With HSE06, we obtain for a neutral Ni vacancy in MoNi3 [No. 223] (32-atom cell, Ni-rich) (remark: doubtful: it includes the strain energy of another functional's geometry) a formation energy of 1.54 eV.
Calculations on a neutral Pd vacancy (next to 8 Pd and 4 Pt) in Pt2Pd3 [No. 139] (25-atom cell) with r2SCAN yield a density of states within about 0.4 eV of the Fermi level of 1.537 states/eV per atom.
With vdW-DF2, we obtain for AcCuF6(11-20) [No. 166] (3.6 Å film) (remark: doubtful: it includes the strain energy of another functional's geometry) a surface energy of 0.52 J/m2.
Calculations on a neutral Sn vacancy (site 2 of 3) in Sn3Ge5 [Pmm2] (32-atom cell) with HSE06 yield a density of states within about 0.4 eV of the Fermi level of 0.178 states/eV per atom.